First-principles data

* CdHgSSe in Pmn21: HSE06 lattice constant a 4.269 Å, lattice constant b 7.383 Å, lattice constant c 6.962 Å